Task: estimate the r²SCAN result for CaLa2Rh9 (space group R-3m, #166).
Answer: reflectivity for light of wavelength 450 nm 58 %, reflectivity for light of wavelength 550 nm 63 %, reflectivity for light of wavelength 633 nm 64 % and reflectivity for light of wavelength 650 nm 64 %

Task: estimate the r²SCAN result for Ti8C3N4 (space group C2/m, #12).
Answer: reflectivity for light of wavelength 450 nm 39 %, reflectivity for light of wavelength 550 nm 48 %, reflectivity for light of wavelength 633 nm 54 % and reflectivity for light of wavelength 650 nm 55 %

Task: estimate the HSE06 result for CsLiAg2Br4 (space group I222).
Answer: computed band gap 2.93 eV

Task: estimate the r²SCAN result for Na2AgNpS4 (space group P2/m, #10).
Answer: magnetic moment per atom 0.00 μB/atom

Q: What does r2SCAN+rVV10 give for LaMg3Bi3 (space group R-3)?
A: The average QTAIM charge of La is 1.57 e, the average QTAIM charge of Mg is 1.51 e and the average QTAIM charge of Bi is -2.04 e.

Task: estimate the r2SCAN+rVV10 result for C30H2F20O4Pt (space group P-1).
Answer: formation energy relative to the convex hull 344 meV atom⁻¹, atomisation energy per atom 5.48 eV per atom, ρ 2.49 g/cm^3 and ΔH_f (incl. SOC) -0.723 eV per atom

Q: What does r²SCAN give for Ca2InN (space group Cmcm, #63)?
A: The mean Bader basin volume V_Bader of Ca is 14.5 Å³, the mean Bader basin volume V_Bader of In is 38.1 Å³ and the mean Bader basin volume V_Bader of N is 20.7 Å³.

Q: What does r²SCAN give for La2CdIn (space group Fm-3m, #225)?
A: The reflectivity for light of wavelength 450 nm is 56 %, the reflectivity for light of wavelength 550 nm is 60 %, the reflectivity for light of wavelength 633 nm is 56 % and the reflectivity for light of wavelength 650 nm is 57 %.

Task: estimate the r2SCAN+rVV10 result for K2Cu2HgBr6 (space group C2/m).
Answer: electron effective mass along [010] 0.26 m0, conduction-band effective mass normal to the (001) plane 0.40 m0 and electron m* (∥ a) 1.3 m0

Task: estimate the HSE06 result for C17H11Cl2CuN3 (space group P-1).
Answer: computed minimum vertical gap between the valence and conduction bands 3.01 eV

Task: estimate the r²SCAN result for RhAuZn2 (space group P4/mmm, #123).
Answer: reflectivity for light of wavelength 450 nm 50 %, reflectivity for light of wavelength 550 nm 48 %, reflectivity for light of wavelength 633 nm 50 % and reflectivity for light of wavelength 650 nm 51 %

Q: What does r²SCAN give for Pd3Zn10 (space group Cm)?
A: The E_f is -0.35 eV per atom.

Q: What does r2SCAN+rVV10 give for Ba2GeAsP (space group P2_1/m, #11)?
A: The interband contribution to ε_2 at 3 eV is 6.8 and the interband contribution to ε_2 at 5 eV is 7.6.

Q: What does r²SCAN give for CrRh5Pd2 (space group I4/mmm, #139)?
A: The reflectivity for light of wavelength 450 nm is 73 %, the reflectivity for light of wavelength 550 nm is 74 %, the reflectivity for light of wavelength 633 nm is 76 % and the reflectivity for light of wavelength 650 nm is 76 %.

Task: estimate the r2SCAN+U result for CrSb(SeO3)4 (space group P2_1/c, #14).
Answer: magnetic moment per atom 0.00 μB/atom

Task: estimate the r²SCAN result for Sc2MgC (space group R-3m, #166).
Answer: Sc–C nearest-neighbor distance 2.27 Å and shortest Mg–Mg bond length 3.32 Å

Task: estimate the r²SCAN result for Ti2NbRh3 (space group P4/mmm).
Answer: lightness (L*) 78, CIELAB a* 3, yellowness (b*) 3 and C*_ab 4

Q: What does r²SCAN give for ZrPdZn2 (space group Pmmn, #59)?
A: The Zr 4d PDOS at E_F (states/eV/Zr atom) is 0.63, the Pd 4d PDOS at E_F (states/eV/Pd atom) is 0.20 and the Zn 3d PDOS at E_F (states/eV/Zn atom) is 0.007.

Task: estimate the r²SCAN result for Nb2CuP (space group P2_1/m, #11).
Answer: occupation n_4d per Nb atom 4.4, DOS-weighted average of E − E_F over occupied Nb 4d states -2.70 eV, occupation n_3d per Cu atom 9.5, DOS-weighted average of E − E_F over occupied Cu 3d states -4.23 eV, occupation n_3p per P atom 3.7 and DOS-weighted average of E − E_F over occupied P 3p states -5.27 eV

Task: estimate the r²SCAN result for TiNb2Sn (space group P4_2/mmc, #131).
Answer: logarithmic derivative of the magnetic moment with respect to volume 2.12 and modulus of hydrostatic compression 149 GPa

Q: What does HSE06 give for Cs4HgAs2 (space group R-3m)?
A: The computed band gap is 1.31 eV.

Task: estimate the r²SCAN result for Rh3Sn2Sb2 (space group P21/c).
Answer: E_f -0.43 eV per atom

Task: estimate the HSE06 result for NpOBr (space group R-3m, #166).
Answer: computed minimum vertical gap between the valence and conduction bands 2.33 eV

Q: What does r2SCAN+rVV10 give for C10H8B2N4F4 (space group C2/m, #12)?
A: The electron effective mass along a direction 3° from [100] is 0.46 m0, the electron effective mass along [010] is 2.5 m0 and the electron effective mass in a direction tilted 3 degrees from the perpendicular to the ab plane is 4.9 m0.